Calculated properties

Ni6BP2 [P-62m]
functional: r2SCAN
resistivity times mean free path along worst axis: 26.4 ×10⁻¹⁶ Ω m²